DFT results

With DFT (r2SCAN), we obtain for TaZrAs [I4/mmm] a V/N of 18.4 Å3/atom. Calculations on NbSiS2Br6 [P-1] with r²SCAN+D4 yield a V/N of 31.3 Å3/atom. Calculations on MnCoBaOSe2 [P2_1/m] with DFT (r2SCAN) yield a V/N of 23.1 Å3/atom. With DFT (r2SCAN), we obtain for CuPt3B [R-3c] a V/N of 13.6 Å3/atom. With DFT (PBE), we obtain for Ti2B2C [R-3m] a V/N of 9.2 Å3/atom. With DFT (PBE), we obtain for RhPS [R3] a V/N of 15.3 Å3/atom. With DFT (r2SCAN), we obtain for Be7FeCr4 [P-3m1] a V/N of 9.8 Å3/atom. Calculations on Ca4SbAsO [I4mm] with r²SCAN+rVV10 yield a V/N of 24.0 Å3/atom. Calculations on FeLi3Se2I2 [P-4m2] with hybrid DFT (HSE06) yield a V/N of 27.1 Å3/atom. With DFT (r2SCAN), we obtain for Be3IrRu3V [R-3m] a V/N of 11.5 Å3/atom. Calculations on TaRuK2O6 [P4/mmm] with hybrid DFT (HSE06) yield a V/N of 12.1 Å3/atom. With DFT (r2SCAN), we obtain for Cd2MgLi3P3 [C2/m] a V/N of 18.7 Å3/atom. Calculations on ThSCl2 [Pnma] (no spin) with r²SCAN+D4 yield a V/N of 24.1 Å3/atom. With r²SCAN+rVV10, we obtain for NaV2F6 [P-31m] a V/N of 12.5 Å3/atom. With DFT (r2SCAN), we obtain for FeMnCsSb2 [Cmmm] a V/N of 30.3 Å3/atom. With DFT (r2SCAN), we obtain for AuPtLa [Pnma] a V/N of 22.6 Å3/atom. Calculations on Zn2SrP2 [P-3m1] with LAK yield a V/N of 21.2 Å3/atom. Calculations on CsCr3S3 [P63/m] with DFT (r2SCAN) yield a V/N of 23.6 Å3/atom. Calculations on Ir2DySb [P6_3/mmc] with DFT (PBE) yield a V/N of 19.7 Å3/atom. With DFT (r2SCAN), we obtain for Li2BaSrN2 [P-4m2] a V/N of 19.3 Å3/atom. With r²SCAN0, we obtain for LaKFr2Cl6 [R-3] a V/N of 37.6 Å3/atom. With DFT (r2SCAN), we obtain for TiCuSn [P63mc] a V/N of 16.8 Å3/atom. With DFT (r2SCAN), we obtain for Ag2BaSiS4 [I-42m] a V/N of 23.1 Å3/atom. With DFT (r2SCAN), we obtain for RuScBa2O6 [Fm-3m] a V/N of 13.5 Å3/atom. With DFT (PBE), we obtain for Re2YSiC [Cmcm] a V/N of 15.7 Å3/atom. Calculations on YbNaRb2F6 [Fm-3m] with DFT (r2SCAN) yield a V/N of 16.9 Å3/atom. With DFT (r2SCAN), we obtain for InNa2Sb [Fm-3m] a V/N of 26.4 Å3/atom. With DFT (r2SCAN), we obtain for MoSiO5 [P4/nmm] a V/N of 12.3 Å3/atom. With r²SCAN+rVV10, we obtain for BiLuNa2S4 [R-3m] a V/N of 22.3 Å3/atom. Calculations on Al2YLa [P2_1/m] with DFT (r2SCAN) yield a V/N of 27.6 Å3/atom. With r²SCAN+U, we obtain for Mn2CuF6 [P-1] a V/N of 12.6 Å3/atom. With DFT (PBE), we obtain for ReMo2B2 [P4/mbm] a V/N of 11.3 Å3/atom.